At the MACE-MPA-0 (machine-learned potential) level, CaScAu2Ge2 in P-3m1 shows a G_Hill of 34.78 GPa, a Hill-averaged Young's modulus of 89.68 GPa, an elastic stiffness c11 of 156.5 GPa, an elastic stiffness c12 of 76.10 GPa, an elastic stiffness c13 of 34.72 GPa and an elastic stiffness c33 of 83.84 GPa. At the r2SCAN+rVV10 level, Mn3Pb in Pm-3m (remark: not the ground state) shows a volume of 18 A^3/atom. According to DFT (r2SCAN), intermetallic Mn2Fe3Pt3 in #160 (at 9 GPa) has a theoretical VBM–CBM gap of 0.0 eV. According to G0W0+BSE, CsK2I3 (cesium potassium iodide) in #164 has a n at 589 nm including e–h interaction of 1.743. According to BEEF-vdW, intermetallic Co2Pd2Ni3 in #160 has a theoretical VBM–CBM gap of 0.0 eV. At the DFT (LDA) level, Ba2CuH6 (barium copper hydride) in #139 shows a DOS within ~0.2 eV of E_F of 0.148 states/eV per atom. At the DFT-PBEsol level, NaTaO2 (sodium tantalum oxide) in #194 shows a density ρ of 9.047 g cm⁻³, a mean distance to the closest neighbouring atom of 2.187 Å, a lattice parameter a of 2.937 Å, a length of lattice vector c of 11.60 Å and a ⟨d⟩ from the Na site to its 6 NNs of 2.325 Å. According to DFT-PBEsol, intermetallic Ba2In7Sn in #115 (-1.5% uniaxial strain along [110], other dimensions held) has a theoretical VBM–CBM gap of 0.0 eV. According to SevenNet-l3i5 (machine-learned potential), double perovskite Ba2CdWO6 in Fm-3m (at 3 GPa) has a volume of 15 A^3/atom. At the DFT-PBEsol level, TaNb2BiO10 (tantalum niobium bismuth oxide) in #8 (at 8 GPa) shows a hole effective mass (harmonic mean over directions) of 1.841 m0. According to TM, In2SnGeTe4 in #1 (remark: doubtful: it includes the strain energy of another functional's geometry) has a formation enthalpy of -0.2 eV/atom. At the vdW-DF2 level, AlSiO3 in #162 (+1% biaxial strain in the (0001) plane) shows a CBM effective mass of 0.47 m0. At the DFT (r2SCAN) level, Cu2SiSe4 in #121 shows a lattice parameter a of 5.434 Å, a length of lattice vector c of 10.46 Å, a density ρ of 5.066 g cm⁻³ and a mean distance to the closest neighbouring atom of 2.313 Å. At the PET-OMat-S (machine-learned potential) level, MgCoCu2B (magnesium cobalt copper boride) in #123 (remark: without LO-TO splitting) shows a top zone-centre optical mode of 648 cm-1. According to DFT (r2SCAN), intermetallic MoPt3Cu2 in #123 has a lattice parameter a of 2.768 Å, a length of lattice vector c of 11.01 Å, a density ρ of 15.92 g cm⁻³, a mean distance to the closest neighbouring atom of 2.662 Å, a minimum first-shell coordination distance d_min of Cu of 2.620 Å and a maximum distance from Cu to its first-shell neighbors of 2.768 Å. According to MEAM (force field), CuAu-type NiPt (+3% shear strain between [001] and [100]) has a ΔE vs. the undeformed cell of 3.997 meV/atom and a shearing stress (τ) of 3.287 GPa. At the DFT (r2SCAN) level, K2TaAlO6 (potassium tantalum aluminum oxide) in #139 shows a volume of 12 A^3/atom. At the DFT-PBEsol level, V5Ge3 (vanadium germanide) in #193 shows a DOS within ~0.4 eV of E_F of 0.980 states/eV per atom, a spin polarisation near the Fermi level of 0.78 % and a highest spin magnetic moment among all atomic sites of 0.281 Bohr magnetons. According to r2SCAN+rVV10, SbAlO3 in Cm (on the lattice of SbGaO3) has a hole effective mass (harmonic mean over directions) of 1.465 m0. At the WC level, CuAl2AsSe2 in #119 (remark: doubtful: it includes the strain energy of another functional's geometry) shows a formation enthalpy of -0.5 eV/atom. At the DFT-PBEsol level, Ga2Al4P3As3 in Pm (-1.5% biaxial strain in the (001) plane) shows a hole effective mass (harmonic mean over directions) of 0.256 m0, a ΔE vs. the undeformed cell of 5.469 meV/atom and an average in-plane normal stress (+ tensile, − compressive) of -2.716 GPa. According to DFT (r2SCAN), Cd3Zn2S4Se in #44 (remark: doubtful: the gap is so narrow that the bands may be crossed or inverted) has a theoretical VBM–CBM gap of 0.1 eV. At the PBEsol+DMFT level, Fe3Al2Si in P-3m1 (+1% biaxial strain in the (0001) plane) shows a largest persistent d-electron local moment in the paramagnet of 0.326 Bohr magnetons, a maximum instantaneous local moment of a d shell of 1.647 Bohr magnetons and a quasiparticle mass renormalisation of 1.457. At the r2SCAN+SOC level, monoclinic tungsten(VI) oxide in #14 (+4.5% shear strain between [010] and [001]) shows a hole effective mass (harmonic mean over directions) of 1.903 m0.